Calculated properties

Ni3Eu (#166) by DFT (PBEsol) → heat of formation -0.13 eV/atom
HgGa2SnAs4 (I-42m) by PET-MAD-S 1.6 (machine-learned potential) → heat of formation -0.23 eV/atom
AlTlPAs (#115) by HSE06 hybrid DFT → heat of formation -0.26 eV/atom
ScRbTeSe (#1) by PET-MAD-S 1.6 (machine-learned potential) → heat of formation -1.67 eV/atom
Zn2Ba4As3P (#8) by HSE06 hybrid DFT → heat of formation -1.10 eV/atom
InYNa2O4 (#10) by r2SCAN meta-GGA → heat of formation -2.44 eV/atom
GaInS2 (R-3m) by r2SCAN+rVV10 (remark: doubtful: it includes the strain energy of another functional's geometry) → heat of formation -0.57 eV/atom
ZnNiIrTa (#119) by r2SCAN meta-GGA → heat of formation -0.46 eV/atom
ZrLi2AgNaO4 (#8) by RPA@r2SCAN → heat of formation -2.21 eV/atom
AlPdBaSi2 (#107) by DFT-LDA → heat of formation -0.54 eV/atom
Pd2NiTi3Ge3 (#38) by HSE06 hybrid DFT → heat of formation -0.76 eV/atom
ZnMgSi2O6 (#23) by r2SCAN meta-GGA → heat of formation -2.73 eV/atom
PtSnTiS6 (#156) by DFT-LDA (remark: doubtful: it includes the strain energy of another functional's geometry) → heat of formation -0.81 eV/atom
CuCa2SrBa (#123) by HSE06 hybrid DFT (remark: doubtful: it includes the strain energy of another functional's geometry) → heat of formation 0.00 eV/atom
η-Ti3N2 (#166) by DFT (PBEsol) → heat of formation -1.29 eV/atom
ZnMgGeO4 (#36) by r2SCAN meta-GGA → heat of formation -2.04 eV/atom
Ba2NaSbO (#123) by HSE06 hybrid DFT → heat of formation -1.63 eV/atom
AlZnAgSc (#216) by OFR2 → heat of formation -0.33 eV/atom
In4NSb2As (#8) by r2SCAN meta-GGA → heat of formation -0.07 eV/atom
W3Ta5N8 (#12) by MACE-MPA-0 (machine-learned potential) → heat of formation -0.71 eV/atom
Sn3S2I2 (C2/m) by PET-MAD-S 1.6 (machine-learned potential) → heat of formation -0.55 eV/atom
Sr5CaAg4Hg2 (C2/m) by DFT (PBEsol) → heat of formation -0.34 eV/atom
TiZrHf2N2 (#38) by DFT-LDA (remark: doubtful: it includes the strain energy of another functional's geometry) → heat of formation -1.53 eV/atom
In3Zn2 (#164) by r2SCAN+SOC → heat of formation 0.08 eV/atom
Cu2P (#225) by r2SCAN+rVV10 → heat of formation -0.12 eV/atom
Bi2ScO4Br (#123) by r2SCAN meta-GGA → heat of formation -2.09 eV/atom
Zn3HgPb2Te6 (#156) by MACE-MPA-0 (machine-learned potential) → heat of formation -0.34 eV/atom
AlNiRuTi (#216) by r2SCAN+rVV10 → heat of formation -0.72 eV/atom
Ba4SrTe5 (I4/mmm) by DFT (PBEsol) → heat of formation -1.77 eV/atom
ScLa3O (#221) by DFT (PBEsol) → heat of formation -1.18 eV/atom
Al2MoNb3C2 (#156) by r2SCAN meta-GGA → heat of formation -0.52 eV/atom
GaAuTi (#216) by MACE-MPA-0 (machine-learned potential) → heat of formation -0.32 eV/atom